[r²SCAN] cubic Zr₂₆N₂₇ (zirconium nitride) (Fm3̄m, #225): shear modulus = 160 GPa, Young's modulus = 397 GPa
[r²SCAN] orthorhombic Pb₂ZrO₆ (lead zirconium oxide) (Pbcn, #60): shear modulus = 54 GPa, Young's modulus = 144 GPa
[LDA] tetragonal ScPt₅Ge (scandium platinum germanide) (P4/mmm, #123): shear modulus = 95 GPa, Young's modulus = 252 GPa
[r²SCAN] hexagonal SrAs (strontium arsenide) (P6̄2m, #189): shear modulus = 27 GPa, Young's modulus = 66 GPa
[r²SCAN] trigonal Hf₂Zn₂N (hafnium zinc nitride) (P3̄m1, #164): shear modulus = 89 GPa, Young's modulus = 220 GPa
[r2SCAN+D4] Hf2GeTe2 (P63/mmc): shear modulus = 24 GPa, Young's modulus = 60 GPa
[r²SCAN] ZrTi11O24 (Cm): shear modulus = 64 GPa, Young's modulus = 172 GPa
[r²SCAN] tetragonal Ni₅Fe₄S₄ (nickel iron sulfide) (I4/m, #87): shear modulus = 39 GPa, Young's modulus = 99 GPa
[r²SCAN] cubic Lu₆Zr₂₆C₃₁ (lutetium zirconium carbide) (Pm3̄m, #221): shear modulus = 150 GPa, Young's modulus = 362 GPa
[r2SCAN+U+rVV10] monoclinic MnSbS₂Br (C2/m, #12): shear modulus = 26 GPa, Young's modulus = 65 GPa
[r²SCAN] orthorhombic NaHoSn₂Se₄ (sodium holmium tin selenide) (Pbam, #55): shear modulus = 25 GPa, Young's modulus = 58 GPa
[r²SCAN] monoclinic TlZnB₅O₁₀ (P2₁/c, #14): shear modulus = 60 GPa, Young's modulus = 154 GPa
[r2SCAN+rVV10] orthorhombic PrC₁₂Br₂ (Fmmm, #69): shear modulus = 62 GPa, Young's modulus = 153 GPa
[r²SCAN] triclinic Cu₃O₄ (copper oxide) (P1̄, #2): shear modulus = 20 GPa, Young's modulus = 54 GPa
[r²SCAN] triclinic Sc₈Hf₂N₉ (scandium hafnium nitride) (P1̄, #2): shear modulus = 157 GPa, Young's modulus = 374 GPa
[r²SCAN] triclinic Na₄W₅S₂₀ (sodium tungsten sulfide) (P1, #1): shear modulus = 12 GPa, Young's modulus = 30 GPa
[r²SCAN] orthorhombic Au-Cd compound Au₂Cd (Cmcm, #63): shear modulus = 21 GPa, Young's modulus = 60 GPa
[r²SCAN] orthorhombic Ta₂BN (Cmcm, #63): shear modulus = 197 GPa, Young's modulus = 491 GPa
[r²SCAN] Hf5Sn3 (P63/mcm): shear modulus = 53.4 GPa, Young's modulus = 140 GPa
[r2SCAN+rVV10] tetragonal ordered Ge₀.₂₅Si₀.₇₅ (P4̄m2, #115): shear modulus = 66 GPa, Young's modulus = 160 GPa
[r²SCAN] ZnAl2ZrN4 (Pc): shear modulus = 79 GPa, Young's modulus = 206 GPa
[r2SCAN+rVV10] triclinic Na₃AuTe₂Br₁₂ (P1̄, #2): shear modulus = 7 GPa, Young's modulus = 17 GPa
[r²SCAN] triclinic MgZn₂In₃Al₄SnSbN₁₂ (P1, #1): shear modulus = 82 GPa, Young's modulus = 210 GPa
[GGA-PBEsol] orthorhombic Ca-Mg-Cu-Al compound CaMgCu₂Al₂ (Cmmm, #65): shear modulus = 47 GPa, Young's modulus = 116 GPa